First-principles data

When a neutral Ir-on-Ta antisite in ZrTa2Ir2Ga2 (R-3m) (28-atom cell, from the pure elements) is calculated with PET-OMAD-S (machine-learned potential), the formation energy is -0.73 eV.